First-principles data

Within HSEsol, SnZn3Y4 (10-10) [R-3m] (5.8-Å-thick slab) is found to have a vacuum work function of 3.4 eV.

Ga2PtCa (010) [Cmcm] (5.0-Å-thick slab) was studied in HSE, where its vacuum work function equals 3.0 eV.

Mo8V3 (100) [C2/m] (4.7-Å-thick slab) was studied in r2SCAN+SOC, where its vacuum work function equals 4.2 eV.

Within GGA-PBEsol, hcp Sn (0001) (16.0-Å-thick slab) (remark: doubtful) is found to have a vacuum work function of 4.3 eV. When Sn (γ) is measured, the work function is 4.38 eV (outgassed surface, photoelectric threshold).

Nb8Ta3 (001) [C2/m] (6.2-Å-thick slab) was studied in GGA-PBEsol, where its vacuum work function equals 3.8 eV.

Within GGA-PBEsol, the (010) surface of Zr2Ta3Ge4 [P21/c] (3.5 Å film) is found to have a vacuum work function of 4.2 eV.

A neutral vacancy on the Bi sublattice (V_Bi) (next to 2 Se and 4 Te) in a sheet of Bi4Sb2SeTe8 (supercell of 30 atoms) was studied in MS1 (remark: doubtful: the cell, or its vacuum, may be too small for this result), where its vacuum work function equals 5.3 eV.

Within r2SCAN+rVV10, AlOs (110) [Pm-3m] (8.5-Å-thick slab) is found to have a vacuum work function of 5.0 eV.